First-principles data

Calculations on the etch step (*Si)GeH(OH)2 → *SiH + Ge(OH)2(g) (Ge(OH)2 leaving) on Si(111):H with one H per top Si (1.15 nm² cell) with ωB97M-V//r²SCAN+rVV10 with a CCSD(T) cluster correction (remark: r2SCAN+rVV10 missed its lab check on desorption) yield a ΔE_rxn including desorption of the products of 0.68 eV and a ΔE_des of the gaseous product of 0.21 eV. Calculations on the reaction PC4H11O3* + PC4H10O3* → P2C8H19O5* + H2O* at a full inhibitor layer of butylphosphonic acid (bound by BuPO3H2 → PC4H10O3* + ½ H2; 5.7 per nm²) on pristine Ru(0001) (1.57 nm² cell) with optB88-vdW//r²SCAN+rVV10 (remark: r2SCAN+rVV10 missed its lab check on layers' densities and losses; other bonds change too; the products may lie far above their lowest places) yield an E_rxn, adsorbed final state of 1.04 eV. Calculations on Si(CH₃)₂(ads) → SiCH₃(ads) + CH₃(ads) on Co(0001) with optB88-vdW//rev-vdW-DF2 (remark: not checked against measurements) yield a reaction energy E_rxn, non-interacting separate adsorbates of -0.07 eV. Calculations on the reaction aniline → C6H6N* + H* (by C-H scission, with the H going to the surface's O) on W(110), with half a layer of O in threefold hollows (2×1) (1.13 nm² cell) with r²SCAN+rVV10 (remark: not checked against measurements) yield a final-state energy with products adsorbed, relative to reactants at infinite separation of -0.38 eV. Calculations on the reaction SiHOC(CH3)(CHC(CH3)(O))* → SiOC(CH3)(CHC(CH3)(O))* + H* on Ru/Si-terminated CsCl-type RuSi(110) with r²SCAN+rVV10//rev-vdW-DF2 (remark: not checked against measurements) yield a reaction energy E_rxn, non-interacting separate adsorbates of 0.25 eV. With RPBE//rev-vdW-DF2, we obtain for the reaction HCl* → Cl* + H* on Si-terminated tetragonal MoSi2(112) precovered with 3.2 CH per nm² (1.24 nm² cell) (remark: not checked against measurements) a reaction energy E_rxn, non-interacting separate adsorbates of -2.06 eV. With r²SCAN+rVV10//rev-vdW-DF2, we obtain for SiHF(ads) → SiF(ads) + H(ads) on Si-terminated C54-phase TiSi₂(111) (remark: not checked against measurements) a reaction energy E_rxn, non-interacting separate adsorbates of 0.19 eV. Calculations on the reaction Ru(dmbd)(CO)3 → Ru(dmbd)(CO)2* + CO (Ru(dmbd)(CO)3 = tricarbonyl(2,3-dimethylbutadiene)ruthenium) at a full inhibitor layer of trimethoxy(propyl)silane (bound by Si(nPr)(OMe)3 + H* → SiC5H13O2* + CH4O; 2.8 per nm²), less one molecule per cell, on amorphous SiO₂ film surface with an areal OH density of 4.1/nm² (1.45 nm² cell) with optB88-vdW//r²SCAN+rVV10 (remark: not checked against measurements; a spectator ligand has slipped on or left its metal; one patch of a glass that a learned potential made; the separated products may be too high; the slab has a lower form) yield an overall energy change of reaction from isolated reactants to isolated products of 1.60 eV. Calculations on the reaction BH2* → BH* + H* (decomposition of an adsorbed fragment; the group's H moves to a surface Si atom that is three or more bonds from its site, and its B atom bonds to a surface Ge atom that is bonded to its site) at the two atoms of one dimer (Ge-BH2 and Ge-H) on otherwise unpassivated Si(001)-(2×1) (2.36 nm² cell) with RPBE//r²SCAN+rVV10 (remark: not checked against measurements; the surface rearranged as it relaxed) yield a ΔEr (product at best site found) of -0.76 eV. Calculations on the reaction AlMe3 → AlMe2* + Me* (dissociative adsorption) on bare α-Al2O3(0001) (1.37 nm² cell) with HSE06-D3(BJ)//r²SCAN+rVV10 (remark: not checked against measurements; the path is probably at a poor site) yield a relative energy of the product (non-interacting reactants taken as zero) of -2.97 eV. Calculations on the reaction imidazole → C3H3N2* + H* (by C-H scission, with the H going to the surface's N) on bare TiN(100) (1.16 nm² cell) with r²SCAN+rVV10 (remark: not checked against measurements; its electronic state is in doubt) yield a final-state energy with products adsorbed, relative to reactants at infinite separation of -0.42 eV. With optB88-vdW//rev-vdW-DF2, we obtain for the reaction CH2CH* → CH2* + CH* on Rh(211) (remark: not checked against measurements) a reaction energy E_rxn, non-interacting separate adsorbates of -0.12 eV. With optB88-vdW//rev-vdW-DF2, we obtain for the surface step Ni(CO)(ads) → Ni(ads) + CO(ads) on NiAl(110) with mixed Al/Ni termination (remark: this method puts whole depositions too far uphill) a reaction energy E_rxn, non-interacting separate adsorbates of 0.48 eV. Calculations on the reaction HI* + O* → OH* + I* on Si-terminated NbSi2(10-12) with rev-vdW-DF2 (remark: not checked against measurements; the surface itself rearranges) yield a reaction energy E_rxn, non-interacting separate adsorbates of -1.11 eV. With optB88-vdW//rev-vdW-DF2, we obtain for the splitting of surface-bound Ta(CH₂)(CH₃)₂Cl₂ into surface-bound Ta(CH₃)₂Cl₂ and CH₂ on the nitrogen-terminated (101̄1) face of the epsilon phase of TaN (remark: this method puts whole depositions too far uphill) a reaction energy E_rxn, non-interacting separate adsorbates of -0.46 eV. With r²SCAN+rVV10, we obtain for the etch step *PtBr + *Br → PtBr2(g) (the Pt is an adatom, and takes Br from the terrace) on Pt(111) bearing 3.7 terrace Br per nm² (1.07 nm² cell) (remark: not checked against measurements; its electronic state is in doubt; other bonds change too) a surface reaction energy before product desorption of -0.46 eV. With r²SCAN+rVV10//rev-vdW-DF2, we obtain for TiCl₄* + H* → TiCl₃* + HCl* on the Si-terminated TiSi(210) surface (b < c < a) (remark: this method puts whole depositions too far uphill) a reaction energy E_rxn, non-interacting separate adsorbates of 1.10 eV. Calculations on the reaction Ru(acac)2(CO)2 → Ru(acac)2(CO)* + CO (Ru(acac)2(CO)2 = bis(acetylacetonato)dicarbonylruthenium) on Cu2O(100) with 5.6 bridging OH per nm² (a model of copper's native oxide) (1.43 nm² cell) with optB88-vdW//r²SCAN+rVV10 (remark: not checked against measurements) yield a final-state energy with products adsorbed, relative to reactants at infinite separation of -0.05 eV, an overall energy change of reaction from isolated reactants to isolated products of 0.08 eV and an energy required to desorb the gaseous product of 0.12 eV. Calculations on decomposition of adsorbed IrCl(CO) to adsorbed IrCl and adsorbed CO on Al/Ir-terminated IrAl(110) with RPBE//rev-vdW-DF2 (remark: this method puts whole depositions too far uphill) yield a reaction energy E_rxn, non-interacting separate adsorbates of -0.20 eV. Calculations on the reaction Si-N + HF → Si-F + H-N of one molecule with one Si-N bond in amorphous Si₄O₅N₂ network (at one 1.62 Å bond picked for a low transition state, with the attacked Si bonded to 4 N, and the leaving N to 2 Si at an angle of 142° to the bond) with rev-vdW-DF2 on r²SCAN+rVV10 geometries (remark: the same calculation in r2SCAN+rVV10 missed its lab check on reaction energies; a learned potential made the glass; the attacked bond doesn't fully break) yield a ΔrE relative to the infinitely separated molecule and glass, negative if exoergic of -1.51 eV. Calculations on the reaction Ni(CO)* → Ni* + CO* on Ni-terminated δ-Ni2Si(100) (axes b < a < c) with r²SCAN+rVV10//rev-vdW-DF2 (remark: this method puts whole depositions too far uphill) yield a reaction energy E_rxn, non-interacting separate adsorbates of 0.05 eV. Calculations on the reaction Si-O + H2O → Si-OH + H-O of one molecule with one Si-O bond in amorphous Si₃₀B₈O₇₂ (borosilicate glass, 4 B : 15 Si) (at one 1.62 Å bond picked as typical, with the attacked Si bonded to 4 O, and the leaving O to 2 Si at an angle of 136° to the bond) with r²SCAN+rVV10 (remark: this method missed its lab check on reaction energies; the glass is a bond-switching model) yield a ΔrE relative to the infinitely separated molecule and glass, negative if exoergic of 0.25 eV. With ωB97M-V//r²SCAN+rVV10, we obtain for the etch step *OH + *OH → *O + H2O(g) (H2O forming from OH and a neighbouring OH; once the site has reacted with 2 HCl) on bare (101̄0) surface of wurtzite ZnO (1.34 nm² cell) (remark: not checked against measurements; other bonds change too; the initial surface may have a lower form) an E_rxn to the separated products, best site found of 2.03 eV. With r²SCAN on r²SCAN+rVV10 geometries, we obtain for the reaction Si-C + H2O → Si-OH + H-C of one molecule with one Si-C bond in amorphous silicon oxycarbide with 9% C and no H (modelled as Si42C10O64) (mean over 3 typical bonds) (remark: the same calculation in r2SCAN+rVV10 missed its lab check on reaction energies; the glass is a bond-switching model) a ΔrE relative to the infinitely separated molecule and glass, negative if exoergic of 0.81 eV. With RPBE//r²SCAN+rVV10, we obtain for the etch step *MoO2 + *Cl → MoO2Cl(g) (the Mo is an adatom, and takes Cl from the terrace) on Mo(110) bearing 5.4 terrace Cl per nm² (1.12 nm² cell) (remark: not checked against measurements; the initial surface has a lower form; the open-shell product is less sure) a ΔE_rxn including desorption of the products of 2.77 eV. Calculations on *CH₃CCHC(CH₂)O → *CH₃CCHCCH₂ + *O on theta-CuAl₂(001) (Al-terminated) with rev-vdW-DF2 (remark: not checked against measurements) yield a reaction energy E_rxn, non-interacting separate adsorbates of -1.23 eV. With RPBE//rev-vdW-DF2, we obtain for the surface dissociation step AlCl₂F* + * → AlCl₂* + F* on Al/Rh-terminated RhAl(110) (remark: this method puts whole depositions too far uphill) a reaction energy E_rxn, non-interacting separate adsorbates of 0.48 eV. Calculations on the reaction CH2C* → CHC* + H* on Co/Si-terminated CoSi(100) with r²SCAN+rVV10//rev-vdW-DF2 (remark: not checked against measurements; the slab's lower magnetic state isn't used) yield a reaction energy E_rxn, non-interacting separate adsorbates of 0.64 eV. Calculations on the reaction Si-O + HF → Si-F + H-O of one molecule with one Si-O bond in amorphous Hf₂Si₂O₅N₂ network (mean over 3 typical bonds) with rev-vdW-DF2 on r²SCAN+rVV10 geometries (remark: the same calculation in r2SCAN+rVV10 missed its lab check on reaction energies; a learned potential made the glass; the search is unsure in glasses with a metal; many such bonds gave no path; at some sites the attacked bond doesn't fully break) yield a ΔrE relative to the infinitely separated molecule and glass, negative if exoergic of -0.10 eV. With rev-vdW-DF2, we obtain for Al(CH₃)₂BrCl* + TiBr₃* -> Ti(CH₃)Br₃* + Al(CH₃)BrCl* on γ-TiAl(110) with Al termination (remark: this method puts whole depositions too far uphill) a reaction energy E_rxn, non-interacting separate adsorbates of -0.55 eV. With r²SCAN+rVV10//rev-vdW-DF2, we obtain for the reaction Al(N(CH3)2)2(acac)* → Al(N(CH3)2)2* + acac* on Al-terminated RuAl(100) (acac: acetylacetonate) (remark: this method puts whole depositions too far uphill) a reaction energy E_rxn, non-interacting separate adsorbates of 1.21 eV. With rev-vdW-DF2, we obtain for MoF₃(a) → MoF₂(a) + F(a) on the Si-terminated (110) face of Mo₃Si (remark: this method puts whole depositions too far uphill) a reaction energy E_rxn, non-interacting separate adsorbates of -0.08 eV.